Calculated properties

PBE0-D3(BJ)/SMD//B3LYP-D4 with 12 explicit outer waters predicts that the aqueous equilibrium [Ru(H2O)6]³⁺ + C6H4O2²⁻ ⇌ [Ru(C6H4O2)(H2O)4]⁺ + 2 H2O (ligand, in any protonation state: catecholate) (remark: the same calculation in ωB97M-V/SMD missed its lab check; the method's mean absolute error on like measurements is 2.2 log units) has a log10 of the binding constant at 25 °C of 23.0.

LC-ωPBE-D3(BJ)/SMD//B3LYP-D4 with no outer waters predicts that the aqueous equilibrium [Cd(H2O)7]²⁺ + C2H4O7P2⁴⁻ ⇌ [Cd(C2H4O7P2)(H2O)4]²⁻ + 3 H2O (ligand, in any protonation state: 1-hydroxyethane-1,1-diphosphonate) (remark: the same calculation in ωB97M-V/SMD missed its lab check; the method's mean absolute error on like measurements is 8.8 log units) has a log10 of the binding constant at 25 °C of 28.7.